PtMn3 [Pm-3m], (3 1 1)-oriented surface, 5.4 Å film by PBEsol (remark: doubtful) => avg. NN distance rNN 2.492 angstrom, z_max − z_min of the slab's atomic positions 4.743 angstrom, separation of the closest pair of atoms 2.430 angstrom
half-Heusler PdMgSb [F-43m], (1 1 0)-oriented surface, 6.6 Å film by r²SCAN => avg. NN distance rNN 2.650 angstrom, z_max − z_min of the slab's atomic positions 4.595 angstrom, separation of the closest pair of atoms 2.588 angstrom
Ga2V2Nb [C2/m], (0 0 1)-oriented surface, 14.5 Å film by r²SCAN (remark: doubtful: the cells may be in different spin or electronic states, so their differences needn't come from the stated change) => avg. NN distance rNN 2.587 angstrom, z_max − z_min of the slab's atomic positions 12.94 angstrom, separation of the closest pair of atoms 2.505 angstrom
CrBaO4 [I41/amd], (1 0 0)-oriented surface, 11.7 Å film by HSE06 => avg. NN distance rNN 1.809 angstrom, z_max − z_min of the slab's atomic positions 10.41 angstrom, separation of the closest pair of atoms 1.602 angstrom
ordered In0.6Al0.4P [C2], (1 0 0)-oriented surface, 13.5 Å film by r²SCAN => avg. NN distance rNN 2.419 angstrom, z_max − z_min of the slab's atomic positions 12.73 angstrom, separation of the closest pair of atoms 2.277 angstrom
ordered InP0.75As0.25 [R3m], (11-20)-oriented surface, 10.5 Å film by HSE06 => avg. NN distance rNN 2.546 angstrom, z_max − z_min of the slab's atomic positions 9.158 angstrom, separation of the closest pair of atoms 2.508 angstrom
Sn2NiMg [Cmmm], (1 0 0)-oriented surface, 11.5 Å film by r²SCAN => avg. NN distance rNN 2.610 angstrom, z_max − z_min of the slab's atomic positions 9.285 angstrom, separation of the closest pair of atoms 2.577 angstrom
Ga2Rh2Y [P4/nmm], (1 0 0)-oriented surface, 6.3 Å film by r²SCAN => avg. NN distance rNN 2.532 angstrom, z_max − z_min of the slab's atomic positions 4.629 angstrom, separation of the closest pair of atoms 2.392 angstrom
ordered In0.25Al0.75As0.75Sb0.25 [P3m1], (11-20)-oriented surface, 10.4 Å film by HSE06 => avg. NN distance rNN 2.489 angstrom, z_max − z_min of the slab's atomic positions 9.194 angstrom, separation of the closest pair of atoms 2.391 angstrom
TlCuBiCl6 [C2], (100) surface, 10.4 Å film by HSE06 => avg. NN distance rNN 2.474 angstrom, z_max − z_min of the slab's atomic positions 9.709 angstrom, separation of the closest pair of atoms 2.220 angstrom
Ni4Co2La3 [C2/m], (0 1 0)-oriented surface, 5.9 Å film by r²SCAN => avg. NN distance rNN 2.491 angstrom, z_max − z_min of the slab's atomic positions 4.078 angstrom, separation of the closest pair of atoms 2.202 angstrom
NiPt2CoFe2 [P4mm], (1 1 0)-oriented surface, 3.7 Å film by r²SCAN => avg. NN distance rNN 2.482 angstrom, z_max − z_min of the slab's atomic positions 2.071 angstrom, separation of the closest pair of atoms 2.365 angstrom